We ran DFT-PBE on HfSnS3O (Cm) and found that its hole effective mass (harmonic mean over directions) is 0.984 m0.